First-principles data

Formula, Symmetry, System, expt., Theory, Remark, Result
ScTaC2, R-3m, "Pb on the Ta site, sublattice concentration 1/7", -, optB88-vdW, -, DOS near EF (about ±0.4 eV) 0.239 states/eV per atom
ZrVAl6, P4/mmm, -, -, PBEsol, -, DOS near EF (about ±0.4 eV) 0.583 states/eV per atom; spin polarization near the Fermi level 24.11 %; maximum site-projected spin moment 1.249 μ_B
bcc Ba, -, -, "shear modulus 4.9 GPa (bcc), Young's modulus 12.8 GPa (bcc), C11 12.6 GPa (single crystal), C12 8 GPa (single crystal), C44 9.5 GPa (single crystal)", PBEsol, -, DOS near EF (about ±0.4 eV) 1.402 states/eV per atom; shear modulus (VRH average) 6.32 GPa; Young's modulus (Voigt–Reuss–Hill average) 15.44 GPa; single-crystal elastic constant C11 12.73 GPa; single-crystal elastic constant C12 7.50 GPa; single-crystal elastic constant C44 11.23 GPa
SnSi3C2Ge2, Pm, "P on the C site (next to 3 Si and 1 Sn), dopant: P, 25%", -, PBE, -, DOS near EF (about ±0.4 eV) 0.143 states/eV per atom
NaTl-type LiZn, -, -, -, PBEsol, -, DOS near EF (about ±0.4 eV) 0.323 states/eV per atom
NbW2S6, -, "Bi substituting for S (next to 1 Nb and 2 W) in a sheet, 1 in 30", -, PBEsol, -, DOS near EF (about ±0.4 eV) 0.335 states/eV per atom
η-MgZn2, -, -, -, TPSS, doubtful, DOS near EF (about ±0.4 eV) 0.266 states/eV per atom
Zr2Ti3N5, C2/m, "neutral Zr vacancy, 30-atom cell", -, PBEsol, -, DOS near EF (about ±0.4 eV) 0.320 states/eV per atom
pyrite-type PtBi2, Pa-3, "Ag on the Pt site, dopant: Ag, 25%", -, PBEsol, -, DOS near EF (about ±0.4 eV) 0.442 states/eV per atom
ZrTi2N3, I4/mmm, "neutral Ti monovacancy, 30-atom supercell", -, PBE, -, DOS near EF (about ±0.4 eV) 0.308 states/eV per atom
TaMoS4, -, two-dimensional structure, -, PBEsol, -, DOS near EF (about ±0.4 eV) 0.483 states/eV per atom
Mg2Mn3AlSe8, R-3m, "Ga substituting for Mg, 1 in 4", -, PBEsol, -, DOS near EF (about ±0.4 eV) 0.415 states/eV per atom; spin polarization near the Fermi level 41.08 %; M_tot per cell 24.27 μ_B; maximum site-projected spin moment 3.778 μ_B